formula & case & theory & remark & Mo-O separation at the saddle point for the dissociating bond [Å] & TS imaginary mode frequency with a frozen slab (absolute value) [1/cm] & total net Bader charge of the adsorbed species in the TS geometry [e] & ZPE difference between transition state and initial state [eV] \\
\hline
the reaction MoCp(CO)2(NO)* → MoCp(CO)2* + NO* on Mo(110) precovered with 9.1 NH per nm² & 1.75 nm² cell & rev-vdW-DF2 & the layer has a lower arrangement that the search missed; the layer rearranges into a higher form than its reference, and a lower one may exist & 2.90 & 135 & -2.52 & -0.01 \\